* 4H-CSi (No. 186), H_i-C_Si associate, polytype 4H, total charge Q = 0, local symmetry Cs: PBEsol at r²SCAN's lattice d_min(H–C) at the defect 1.118 Å, mean separation of the defect's carbon atom from 3 neighbouring carbon atoms 1.561 Å